Simulation summary

dried amorphous SiO2 surface exposing strained Si sites (free OH density 1.4 nm⁻²), reaction SiHCl3 → SiCl3* + H*, 10 Pa gas pressure, 1.45 nm² cell
functional: transition-state theory on rev-vdW-DF2//r2SCAN+rVV10
remark: this method missed its lab check on sticking probabilities; one patch of a glass that a learned potential made; the slab has a lower form
Arrhenius activation energy at 250 °C, relative to the adsorbed state: 0.68 eV
decadic logarithm of the rate coefficient in s⁻¹ for reaction out of the adsorbed state at 250 °C: 5.1
log10 of the back-reaction rate constant in s⁻¹ at 250 °C: -2.9
log10 of the forward turnover frequency in s⁻¹ at 250 °C, neglecting the reverse reaction: -2.8